DFT results

| crystal | theory | remark | inverse areal capacitance of the interface with ions held fixed [m²/F] | clamped-ion equivalent oxide thickness change ΔEOT [Å] |
|---|---|---|---|---|
| Pbca HfO2 (010)/Im-3m W (100) junction | r2SCAN+rVV10 | an idealized interface; this method failed its lab check | -1.6 | -0.5 |